Si: the Si(001) surface with 1 B, 2 Cl and 2 H added, structure dfc5cd by PBEsol -> ΔE vs. initial structure -0.45 eV